gas-phase protonolysis Al(CH₃CH(CH₃)O)(CH₃)(OH) + H₂O → Al(CH₃CH(CH₃)O)(OH)₂ + CH₄
functional: ωB97X-D3(BJ)
reacting Al-C bond length in reactant 1: 1.94 angstrom
first-reactant Mayer bond order for the Al–C bond that undergoes reaction: 1.11
q_Hirshfeld(Al) in the first reactant: 0.64 e
reacting H-O bond distance in reactant 2: 0.96 angstrom
Mayer bond order of the reacting H-O bond in the second reactant: 1.00

gas-phase ligand-exchange reaction AlH(CH₃)Cl + AlH₃ → AlH₂Cl + AlH₂(CH₃)
functional: ωB97X-D3(BJ)
reacting Al-C bond length in reactant 1: 1.94 angstrom
first-reactant Mayer bond order for the Al–C bond that undergoes reaction: 1.10
q_Hirshfeld(Al) in the first reactant: 0.55 e
reacting Al-H bond distance in reactant 2: 1.59 angstrom
Mayer bond order of the reacting Al-H bond in the second reactant: 0.95
Al Hirshfeld charge (reactant 2): 0.49 e

transition state of the gas-phase ligand exchange PtH(MeCp)(CH3)2 + AlH3 → PtH2(MeCp)(CH3) + AlH2(CH3), S = 0 pathway, step 2 of 2
functional: ωB97X-D3(BJ)
Al-C bond distance (bond that forms during the reaction): 2.01 angstrom
Al-C Mayer bond order (bond formed by the reaction): 0.90

transition state of the gas-phase ligand exchange Co(EtCp)2 + AlH3 → CoH(EtCp) + AlH2(EtCp), on the doublet potential energy surface, step 2 of 2
functional: ωB97X-D3(BJ)
Al-C bond distance (bond that forms during the reaction): 2.04 angstrom
Al-C Mayer bond order (bond formed by the reaction): 0.95

transition state of the gas-phase ligand exchange Mo(CH2CHCH2)Cp(CO)2 + AlH(CH3)2 → MoHCp(CO)2 + Al(CH2CHCH2)(CH3)2, S = 0 pathway, step 2 of 2
functional: ωB97X-D3(BJ)
Al-C bond distance (bond that forms during the reaction): 2.00 angstrom
Al-C Mayer bond order (bond formed by the reaction): 1.08

transition state for conversion of AlH(CH₃O)(CH₃) and CH₃OH into AlH(CH₃O)₂ and CH₄ by homogeneous vapor-phase protonolysis, on the singlet potential energy surface
functional: ωB97X-D3(BJ)
Al-C distance (breaking bond): 2.12 angstrom
Mayer bond index of the breaking Al···C bond: 0.67
H-O distance (breaking bond): 1.20 angstrom
Mayer bond index of the breaking H···O bond: 0.45
incipient Al–O bond distance: 1.85 angstrom
Mayer bond order of the developing aluminum–oxygen bond: 0.66

the gas-phase protolysis Al(CH3)2Cl + PH3 → Al(CH3)(PH2)Cl + CH4
functional: ωB97X-D3(BJ)
reacting Al-C bond length in reactant 1: 1.94 angstrom
first-reactant Mayer bond order for the Al–C bond that undergoes reaction: 1.10
q_Hirshfeld(Al) in the first reactant: 0.58 e
reacting H-P bond distance in reactant 2: 1.42 angstrom
Mayer bond order of the reacting H-P bond in the second reactant: 0.98

intermediate of the gas-phase ligand exchange Sc(MeCp)3 + AlCl3 → Sc(MeCp)2Cl + Al(MeCp)Cl2, singlet state, after bond formation but before bond cleavage
functional: ωB97X-D3(BJ)
Al-C bond distance (bond that forms during the reaction): 2.03 angstrom
Al-C Mayer bond order (bond formed by the reaction): 0.99

transition state of the gas-phase ligand exchange Ti(CH3)Cl3 + Al(N(CH3)2)3 → Ti(N(CH3)2)Cl3 + Al(N(CH3)2)2(CH3), on the singlet potential energy surface
functional: ωB97X-D3(BJ)
incipient Al–C bond distance: 2.40 angstrom
Mayer bond order of the developing aluminum–carbon bond: 0.29

reactant complex (RC) of the protolysis Al(CH₃)(NH₂)Cl(g) + NH₃(g) → Al(NH₂)₂Cl(g) + CH₄(g), spin multiplicity 1
functional: ωB97X-D3(BJ)
Al-C internuclear distance for the bond broken in going from reactants to products: 1.95 angstrom
Mayer bond order for the aluminum–carbon bond that undergoes cleavage in the reaction: 1.09
H-N internuclear distance for the bond broken in going from reactants to products: 1.02 angstrom
Mayer bond order for the hydrogen–nitrogen bond that undergoes cleavage in the reaction: 0.96
Al-N bond distance (bond that forms during the reaction): 2.05 angstrom
Al-N Mayer bond order (bond formed by the reaction): 0.53

the transition state of the gas-phase protolysis Al(CH3O)2(CH3) + CH3OH → Al(CH3O)3 + CH4, singlet path
functional: ωB97X-D3(BJ)
Al-C distance (breaking bond): 2.12 angstrom
Mayer bond index of the breaking Al···C bond: 0.69
H-O distance (breaking bond): 1.20 angstrom
Mayer bond index of the breaking H···O bond: 0.45
incipient Al–O bond distance: 1.84 angstrom
Mayer bond order of the developing aluminum–oxygen bond: 0.68

reactant complex of the gas-phase ligand exchange Rh(EtCp)(cod) + AlCl3 → Rh(cod)Cl + Al(EtCp)Cl2, singlet; cod: 1,5-cyclooctadiene
functional: ωB97X-D3(BJ)
Al-C bond distance (bond that forms during the reaction): 2.14 angstrom
Al-C Mayer bond order (bond formed by the reaction): 0.61

the transition state of the gas-phase ligand exchange Ti(CH3)Cl3 + AlCl3 → TiCl4 + Al(CH3)Cl2, singlet path
functional: ωB97X-D3(BJ)
incipient Al–C bond distance: 2.50 angstrom
Mayer bond order of the developing aluminum–carbon bond: 0.26

Al(CH₃)₃ + (CH₃)₂NNH₂ → Al(CH₃N(CH₃)NH)(CH₃)₂ + CH₄ (protonolysis, gas phase)
functional: ωB97X-D3(BJ)
reacting Al-C bond length in reactant 1: 1.96 angstrom
first-reactant Mayer bond order for the Al–C bond that undergoes reaction: 1.05
q_Hirshfeld(Al) in the first reactant: 0.59 e
reacting H-N bond distance in reactant 2: 1.01 angstrom
Mayer bond order of the reacting H-N bond in the second reactant: 0.99

the transition state of the gas-phase protolysis Al(CH3)2Cl + CH3C(O)OH → Al(CH3C(O)O)(CH3)Cl + CH4, singlet path
functional: ωB97X-D3(BJ)
Al-C distance (breaking bond): 2.08 angstrom
Mayer bond index of the breaking Al···C bond: 0.70
H-O distance (breaking bond): 1.21 angstrom
Mayer bond index of the breaking H···O bond: 0.48
incipient Al–O bond distance: 1.85 angstrom
Mayer bond order of the developing aluminum–oxygen bond: 0.69